Formula  Space group  Method  Work of adhesion W_ad on MgO(001) (r2SCAN+rVV10) [J m-2]  Interface energy γ_int on MgO(001) from r²SCAN+rVV10 [J m-2]  Adhesion-to-cohesion ratio for contact with MgO(001) at the r²SCAN-rVV10 level
monoclinic SbSc4Te4  C2/m  r²SCAN+rVV10  0.40  1.44  0.35